Calculated properties

We ran HSE06 on Nb2W2MoC5 [No. 156] and found that its near-Fermi-level density of states (DOS, window half-width ≈ 0.2 eV) is 0.326 states/eV per atom.